Simulation summary

We ran r2SCAN meta-GGA on the nickel silicide Ni8Si in I4/mmm, #139 and found that its electronic density of states near the Fermi level (within about 0.2 eV) is 0.869 states/eV per atom, its near-EF spin polarization is -54.92 %, its arithmetic mean of the Voigt and Reuss shear moduli is 99.29 GPa, its Young's modulus (Voigt–Reuss–Hill average) is 259.6 GPa, its elastic constant C11 is 393.3 GPa and its elastic constant C12 is 97.25 GPa. When TaPt2S4Te2 in C2/m, #12 is calculated with r2SCAN meta-GGA (remark: doubtful: a missing or small moment may come from starting with too little spin, or none), the electronic density of states near the Fermi level (within about 0.2 eV) is 0.605 states/eV per atom. We ran revTPSS on the Ir-Cu compound IrCu in Pm-3m, #221 and found that its electronic density of states near the Fermi level (within about 0.2 eV) is 1.245 states/eV per atom, its Fermi velocity averaged over the Fermi surface is 3.681 10⁵ m/s, its near-EF spin polarization is -6.37 % and its largest local magnetic moment (spin contribution) is 0.621 μ_B. When the Hf-Co compound Hf2Co in I4/mcm, #140 (cell parameters taken from Ta2Co) is calculated with HSE12+SOC, the electronic density of states near the Fermi level (within about 0.2 eV) is 0.768 states/eV per atom. When TiFeO3 in Pm-3m is calculated with PBEsol+U, the electronic density of states near the Fermi level (within about 0.2 eV) is 1.062 states/eV per atom, the near-EF spin polarization is 3.07 % and the largest local magnetic moment (spin contribution) is 3.752 μ_B. Experiment gives TiFeO3 (ilmenite, R-3) an ordered moment of 4 μB (for Fe). When Mn3Fe3Co2Ni2 in P4mm (-2.25% biaxial strain in the (001) plane, other dimensions held) is calculated with GGA-PBEsol (remark: doubtful), the electronic density of states near the Fermi level (within about 0.2 eV) is 1.373 states/eV per atom, the near-EF spin polarization is 14.28 %, the largest local magnetic moment (spin contribution) is 2.034 μ_B, the E_strained − E_unstrained is 14.47 meV/atom and the mean biaxial stress (tension positive) is -11.28 GPa. When Pt3Ni3Zn2 in Pmmm is calculated with GGA-PBEsol, the electronic density of states near the Fermi level (within about 0.2 eV) is 0.952 states/eV per atom, the near-EF spin polarization is -14.06 %, the arithmetic mean of the Voigt and Reuss shear moduli is 75.82 GPa, the Young's modulus (Voigt–Reuss–Hill average) is 203.7 GPa, the largest local magnetic moment (spin contribution) is 0.489 μ_B and the Poisson's ratio (Hill) is 0.343. We ran r2SCAN meta-GGA on Ir2Ge3 in C2/c (on the lattice of Co2Ge3) and found that its electronic density of states near the Fermi level (within about 0.2 eV) is 0.222 states/eV per atom. When Mn2Fe3Al in P4/mmm is calculated with OFR2, the electronic density of states near the Fermi level (within about 0.2 eV) is 0.702 states/eV per atom, the near-EF spin polarization is 83.68 % and the largest local magnetic moment (spin contribution) is 2.139 μ_B. We ran DFT-LDA on Mn6NO in R-3, #148 (remark: not the ground state; doubtful) and found that its electronic density of states near the Fermi level (within about 0.2 eV) is 1.484 states/eV per atom. When CrB-type yttrium monosilicide ([001]–[010] shear strain: +2.25%) is calculated with rSCAN, the electronic density of states near the Fermi level (within about 0.2 eV) is 0.485 states/eV per atom and the Fermi velocity averaged over the Fermi surface is 4.610 10⁵ m/s. When Zr2AuNiCu2In2 in P-4m2 is calculated with optPBE-vdW, the electronic density of states near the Fermi level (within about 0.2 eV) is 0.249 states/eV per atom. We ran HSE06 hybrid DFT on the Ir-Pt compound IrPt5 in C2/m, #12 and found that its electronic density of states near the Fermi level (within about 0.2 eV) is 1.000 states/eV per atom. We ran r2SCAN meta-GGA on the Ni-Ag-Ir compound NiAgIr3 in Cm, #8 and found that its electronic density of states near the Fermi level (within about 0.2 eV) is 1.214 states/eV per atom. When the Sc-Zr-In compound ScZr2In3 in Cmmm, #65 is calculated with r2SCAN-L, the electronic density of states near the Fermi level (within about 0.2 eV) is 0.784 states/eV per atom. When Nb4InAlC2 in P-6m2 is calculated with GGA-PBEsol, the electronic density of states near the Fermi level (within about 0.2 eV) is 0.429 states/eV per atom.